Calculated properties

Pd3Pt3In2Ge [P-62m] was studied in DFT (r2SCAN), where its crystal density equals 13.42 g/cm^3, its formation energy ΔEcp relative to the most competing phases equals 66 meV per atom, its cohesive energy of the solid equals 4.69 eV per atom and its DOS at the Fermi level equals 0.36 per eV per atom.